Relaxed structures from a DFT study of Zn on Sn's site next to interstitial H in SnO2 (P42/mnm)

They can include metastable forms, forms that only their symmetry keeps from distorting, and reference structures, such as a clean host or a free molecule. Many lattices were held, and may come from another functional. Learned potentials proposed many of the starting structures, and made any amorphous part.

A supercell with the defect (1 H, 80 O, 39 Sn and 1 Zn atoms, net moment 1 μB), relaxed in HSE06:
121
Lattice="9.5191 -4.7596 -6.4013 -4.7596 -9.5191 6.4013 -9.5191 4.7596 -6.4013" pbc="T T T"
O 0.857 -1.076 -11.177
O 1.495 -3.345 -9.604
O -1.463 -1.468 -9.602
O -3.331 1.475 -9.586
O -3.844 -5.676 -8.01
O -0.903 -3.843 -8.005
O 3.838 -3.83 -8.004
Sn -2.367 -2.406 -8.001
Sn 2.368 -2.378 -8.004
O -3.814 -0.946 -8.009
O 0.902 -0.926 -8.028
O -5.653 0.869 -7.988
O -3.284 -8.06 -6.417
O -1.443 -6.2 -6.398
O 3.306 -6.205 -6.401
Sn -4.761 -4.767 -6.4
Sn 0.011 -4.768 -6.398
Sn 4.756 -4.736 -6.397
O -3.292 -3.316 -6.393
O 1.451 -3.295 -6.396
O 6.206 -3.281 -6.399
O -6.2 -1.47 -6.398
O -1.453 -1.474 -6.395
Sn -4.708 -0.052 -6.396
Sn -0.001 -0.012 -6.416
O -8.055 1.452 -6.4
O -3.317 1.46 -6.407
H -9.365 3.178 -5.238
O -0.927 -8.596 -4.803
O 3.847 -8.588 -4.806
Sn -2.406 -7.157 -4.827
Sn -7.142 -7.13 -4.789
Sn 2.39 -7.137 -4.801
Sn 7.127 -7.14 -4.813
O -3.842 -5.678 -4.791
O 0.938 -5.679 -4.792
O 5.677 -5.678 -4.81
O -5.67 -3.83 -4.798
O -0.903 -3.843 -4.791
O 3.826 -3.829 -4.788
Sn -7.131 -2.387 -4.799
Sn -2.36 -2.406 -4.783
Sn 2.362 -2.368 -4.791
O -8.59 -0.936 -4.804
O -3.802 -0.941 -4.781
O 0.904 -0.906 -4.793
O -5.649 0.877 -4.81
Sn -7.065 2.318 -4.795
O -5.718 -8.556 -4.725
O -1.469 -10.969 -3.211
Sn -4.82 -9.483 -3.201
Sn -0.005 -9.506 -3.204
Sn 4.754 -9.518 -3.205
O -3.293 -8.108 -3.215
O 1.461 -8.06 -3.203
O 6.222 -8.072 -3.208
O -6.241 -6.178 -3.184
O -1.469 -6.234 -3.211
O 3.312 -6.221 -3.197
Sn -9.518 -4.753 -3.198
Sn -0.004 -4.783 -3.194
Sn 4.777 -4.775 -3.208
Sn -4.751 -4.748 -3.194
O -8.057 -3.3 -3.197
O -3.278 -3.296 -3.169
O 1.455 -3.305 -3.179
O -10.983 -1.467 -3.197
O -6.203 -1.462 -3.198
O -1.412 -1.474 -3.18
Sn -9.512 -0.019 -3.199
Sn -4.739 -0.017 -3.185
O -3.337 1.48 -3.222
Sn 2.362 -11.884 -1.615
O 0.906 -10.435 -1.605
O -5.699 -8.584 -1.583
O -0.925 -8.597 -1.6
O 3.842 -8.595 -1.599
Sn -2.389 -7.152 -1.61
Sn -7.151 -7.124 -1.599
Sn 2.387 -7.147 -1.598
O -8.615 -5.679 -1.593
O -3.848 -5.703 -1.603
O 0.931 -5.692 -1.595
O -0.908 -3.851 -1.596
O -10.445 -3.836 -1.606
O -5.673 -3.829 -1.595
Sn 2.452 -2.461 -1.593
Sn -11.912 -2.379 -1.582
Sn -7.129 -2.379 -1.596
Sn -2.339 -2.357 -1.556
O -8.587 -0.929 -1.598
O -3.815 -0.911 -1.581
O 0.941 -0.936 -1.628
Zn 4.547 -13.931 -0.028
O -1.476 -10.969 0.002
O 3.293 -10.97 -0.003
Sn -0.005 -9.519 0.002
O -3.302 -8.074 -0.004
O 1.459 -8.067 0.002
O -10.979 -6.23 -0.003
O -6.24 -6.194 -0.003
O -1.464 -6.226 -0.002
Sn -4.759 -4.767 -0.001
Sn -0.004 -4.778 0.004
Sn -9.531 -4.741 -0.004
O -8.058 -3.298 0.002
O -3.303 -3.322 0.001
O -1.381 -1.496 0.041
O -5.711 -8.572 1.549
O 0.911 -10.439 1.604
O -0.927 -8.601 1.603
Sn -7.166 -7.117 1.589
Sn -2.383 -7.148 1.602
O -8.624 -5.676 1.591
O -3.848 -5.701 1.601
O -0.899 -3.834 1.608
O -1.467 -10.976 3.222
Sn -4.834 -9.441 3.158
O -3.295 -8.089 3.209
O -6.25 -6.181 3.178
O -5.739 -8.55 4.696
